| Crystal | System | Method | Remark | Result |
|---|---|---|---|---|
| amorphous SiO₂ with a surface OH density of 4.1 nm⁻² | C atom (in a molecule with no bond to the surface; bonded to 3 H and C) of intact adsorbed HNEtMe, surface coverage 0.69 nm⁻² | HSE06 ΔSCF on r²SCAN+rVV10 geometries | its lab check passed, but had no case like this; one small patch, and a learned potential made the glass; the surface is metastable, as it has a lower form; at best metastable, as a reacted form is lower | C 1s binding energy (referenced to the vacuum level of the adsorbate-free surface, calibrated to one measured line) 290.14 eV |
| hydrogenated amorphous silicon carbide (SiC:H) with 42% H (modelled as Si40C44H60) | reaction Si-CH3 + HBr → Si-Br + CH4 of one molecule with one Si-CH3 bond, at one 1.88 Å bond picked for a low transition state, with the attacked Si bonded to 4 C, and the leaving C to 3 H and 1 Si at angles of 106°, 108° and 120° to the bond | r²SCAN+rVV10 | the glass is a bond-switching model | ZPE(pre-reaction complex) − ZPE(free molecule) − ZPE(empty glass) 0.08 eV; zero-point energy (ZPE) contribution to the transition state energy, referenced to the isolated molecule and the empty glass 0.02 eV; ZPE correction to the reaction energy (relative to the free gas and the empty glass, by-product removed to the gas phase) 0.07 eV |
| reaction Al(CH3CH(CH2)CH3)I2* → AlI2* + CH3CH(CH2)CH3* on Al/Cu-terminated θ-CuAl2(101) | - | harmonic transition-state theory on rev-vdW-DF2 | this method missed its lab check on barriers | log10 k_f(200 °C) in s⁻¹ 4.9; log10 k_f(300 °C) in s⁻¹ 6.2; log10 k_f(400 °C) in s⁻¹ 7.1; 300 °C reverse rate constant per site at unit coverages, log10(k/s⁻¹) 9.0; log10 of the reactive sticking coefficient at 300 °C 0.0 |
| 4H-silicon carbide | P-vacancy pair (P_Si–Va_Si), 4H polytype, charge -3, Cs symmetry, atom: the defect's P, with 4 C as neighbours | r2SCAN | the defect has a further local mode, which wasn't calculated | on-site IFC along the stiffest principal axis (rest of the lattice fixed) 39.9 eV/Å²; second-largest eigenvalue of the single-atom Hessian (all other atoms frozen) 28.3 eV/Å²; smallest eigenvalue of the on-site force-constant matrix with all other atoms held fixed 24.9 eV/Å² |